Crystal  System  Method  Remark  Energy change on moving the solute from a substitutional site in bulk Au to the most stable segregation site [eV]
fcc Au Σ9 (221)[1-10] symmetrical tilt grain boundary with Sn impurity  one solute atom per 0.77 nm²  PBEsol  the same calculation in r2SCAN missed its lab check  -0.37